Simulation summary

* strontium chromium zirconium oxide (Sr₂CrZrO₆) (Fm3̄m): r²SCAN+U largest atomic moment 1.64 μB, magnetisation 0.00 T, lead of parallel spins over the best other order -21 meV per magnetic atom
* MnHf2O6 (P42/mnm): DFT (PBE) density 8.02 g/cm³, energy above competing phases 82 meV/atom, cohesive energy 6.73 eV/atom